ωB97M-V//r2SCAN+rVV10 predicts that the reaction SnCl4 → SnCl3* + Cl* (opening one of the surface's Si-O bonds) on amorphous SiO$_2$ after drying, with exposed, strained Si and a free OH coverage of 1.4 per nm² (lateral cell area: 1.45 nm²) (remark: not checked against measurements; one patch of a glass that a learned potential made; the slab has a lower form) has a reaction energy before product desorption, relative to the separated reactants of -2.46 eV.

optB88-vdW//rev-vdW-DF2 gives cyclo[CCHCHCHCH]* → CHCHCHCCH* on Cu(111) (remark: not checked against measurements) a reaction energy at infinite separation of the adsorbed species of 0.81 eV.

RPBE//rev-vdW-DF2 predicts that Si(CH$_3$)$_2$(OH)* dissociation into Si(CH$_3$)(OH)* and CH$_3$* on W(110) (remark: not checked against measurements) has a reaction energy at infinite separation of the adsorbed species of -0.33 eV.

r2SCAN+rVV10//rev-vdW-DF2 gives the reaction cyclo[CH(SiH)CHCHCHCH]* → (Cp)* + SiH* on Co/Si-terminated CoSi(100) (remark: not checked against measurements; the slab's lower magnetic state isn't used) a reaction energy at infinite separation of the adsorbed species of 0.47 eV.

rev-vdW-DF2//r2SCAN+rVV10 gives the etch step *MoBr3 + *Br → MoBr4(g) (the Mo is an adatom, and takes Br from the terrace) on Mo(110) with 0.9×10¹⁴ Br/cm² on its terrace (lateral cell area of 1.12 nm²) (remark: not checked against measurements; the initial surface has a lower form; the open-shell product is less sure) an E$_{rxn}$ to the isolated products of 6.54 eV.

optB88-vdW//rev-vdW-DF2 gives the reaction CH3NC(CH3)NC* → CH2NC(CH3)NC* + H* on Ir(111) (remark: not checked against measurements) a reaction energy at infinite separation of the adsorbed species of -0.32 eV.

rev-vdW-DF2 gives the reaction Ru(Me-amd)* → Ru* + Me-amd* on Ru(10-15) (Me-amd: N,N'-dimethylacetamidinate) (remark: this method puts whole depositions too far uphill) a reaction energy at infinite separation of the adsorbed species of -0.16 eV.

RPBE//rev-vdW-DF2 gives the dissociation of adsorbed CHCHCHCHCCHC into adsorbed CCHCHCHCCHC and H on Rh(111) (remark: not checked against measurements) a reaction energy at infinite separation of the adsorbed species of -0.12 eV.

r2SCAN+rVV10//rev-vdW-DF2 predicts that the reaction HBr* → Br* + H* on Si-terminated C54-TiSi2(111) precovered with 8.8 Br per nm² (simulation cell of 1.36 nm² in the surface plane) (remark: not checked against measurements; the surface itself rearranges; an adsorbed state may be short-lived; the layer has a lower arrangement that the search missed; the search may have missed a lower arrangement of the layer; may include a further rebuilding of the surface; the layer is metastable) has a reaction energy at infinite separation of the adsorbed species of -1.09 eV.

PBE0-D3(BJ) on r2SCAN+rVV10 geometries predicts that the reaction Hf-O + H2 → Hf-H + H-O of one molecule with one Hf-O bond in non-crystalline HfO$_2$ (3 typical bonds, averaged) (remark: the same calculation in r2SCAN+rVV10 missed its lab check on reaction energies; a learned potential made the glass; the search is unsure in glasses with a metal; at some sites the attacked bond doesn't fully break) has an energy of reaction from the separated gas molecule and glass, negative when energetically favored of 1.69 eV.

HSE06-D3(BJ)//r2SCAN+rVV10 gives the etch step (*Ge)2(*SiF)GeF + F(g) → (*Ge)(*SiF)GeF2 + *Ge• (F• breaking the Ge-Ge back bond) on Si$_{0.5}$Ge$_{0.5}$(100)-(2×1) surface, each dimer atom capped by one F (lateral cell area of 1.22 nm²) (remark: not checked against measurements; its electronic state is in doubt; one random arrangement of the alloy) a reaction energy from the separated reactants to the product of -2.83 eV.

ωB97M-V//r2SCAN+rVV10 predicts that the reaction O-H* + HfCl4 → O-HfCl3* + HCl at a full inhibitor layer of acetylacetone (enol) (bound by Hacac + OH* → C5H7O2* + H2O; 3.0 per nm²), less one molecule per cell, on hydroxylated m-ZrO$_2$($\bar{1}$11), bridging OH coverage 4.5 nm⁻² (lateral cell area: 1.33 nm²) (remark: not checked against measurements; the reference layer relaxed to a lower form) has a ΔE, separated reactants → separated products of -1.29 eV.

rev-vdW-DF2//r2SCAN+rVV10 gives the reaction PhPO3H2 → C6H6O3P* + H* (by O-H scission, with the H going to the surface's N; PhPO3H2 = phenylphosphonic acid) on bare TiN(100) slab (lateral cell area: 1.16 nm²) (remark: not checked against measurements) a reaction energy before product desorption, relative to the separated reactants of -2.61 eV.

RPBE//rev-vdW-DF2 predicts that the surface step cyclo[C(CH$_2$CH$_3$)(SiCl$_3$)CHCHCHCH]* → cyclo[C(CH$_2$CH$_3$)(SiCl$_2$)CHCHCHCH]* + Cl* on the Ru/Si-terminated CsCl-type RuSi(110) surface (remark: not checked against measurements) has a reaction energy at infinite separation of the adsorbed species of -0.59 eV.

RPBE//rev-vdW-DF2 gives the reaction Al(CH3CH(CH2)CH3)2I* → Al(CH3CH(CH2)CH3)2* + I* on Al-terminated θ-CuAl2(001) (remark: this method puts whole depositions too far uphill) a reaction energy at infinite separation of the adsorbed species of -0.01 eV.

r2SCAN+rVV10//rev-vdW-DF2 predicts that CO* → C* + O* on Ni(111) (remark: not checked against measurements) has a reaction energy at infinite separation of the adsorbed species of 1.05 eV.